formula & space group & functional & remark & shear sound speed (polycrystalline) [km/s] & Debye temperature Θ_D from the average sound velocity [K] \\
\hline
Y6P3Te2S & C2/m & PET-OMAD-S (machine-learned potential) & - & 3.051 & 350.8 \\
ordered Hf0.25Zr0.75O2 & No. 121 & DFT-r2SCAN & - & 3.119 & 465.7 \\
TiMnAlGa & No. 139 & MACE-MPA-0 (machine-learned potential) & - & 3.415 & 460.8 \\
Sc4FeRu3 & No. 229 & DFT-HSE06 & doubtful & 1.148 & 152.5 \\
wurtzite germanium carbide & No. 186 & DFT-PBEsol & - & 5.103 & 733.4 \\
Mn3Pd2 & No. 123 & DFT-PBEsol & not the ground state; doubtful & 2.505 & 350.0 \\
Y2SSe2 & No. 71 & DFT-r2SCAN & - & 2.522 & 275.3 \\
Sr3SSe2 & No. 71 & DFT-PBEsol & - & 2.657 & 286.4 \\
Ni5Pb & R32 & DFT-PBEsol & - & 2.261 & 328.8 \\
Li2InRhO4 & P2/m & DFT-HSE06 & - & 2.849 & 440.1 \\
LaIn4AgS8 & No. 160 & DFT-PBEsol & - & 1.718 & 201.2 \\
AgCd2GaSe2S2 & No. 42 & DFT-PBEsol & - & 1.841 & 212.8 \\
VNiC & P-62m & DFT-PBEsol & - & 4.319 & 694.9 \\
TaIrPtNi & No. 47 & DFT-HSE06 & - & 2.827 & 388.1 \\
Y2PdAg & No. 38 & DFT-PBEsol & - & 1.888 & 223.7 \\
LaTi2InC & P4/mmm & DFT-PBEsol & - & 2.913 & 361.2 \\
ordered In0.75Al0.25As0.25Sb0.75 & No. 8 & PET-OMAD-S+D3(BJ) (machine-learned potential) & - & 1.964 & 209.7 \\
ZrTi5O6 & P-62m & DFT-PBEsol & - & 4.933 & 746.8 \\
In2AlNP2 & I-4m2 & DFT-HSE06 & - & 3.170 & 386.7 \\
Ta3AgAu2 & No. 12 & HSEsol & - & 2.182 & 284.0 \\
Hf3Mo & No. 71 & DFT-PBEsol & - & 2.112 & 259.9 \\
ordered Mo1.5W0.5IrNi & No. 42 & MACE-MPA-0 (machine-learned potential) & - & 2.887 & 398.1 \\
ordered NbNiSi0.5Ge0.5 & No. 74 & DFT-HSE06 & - & 3.285 & 457.1 \\
In2TaAsO8 & No. 65 & DFT-PBEsol & - & 3.367 & 494.0 \\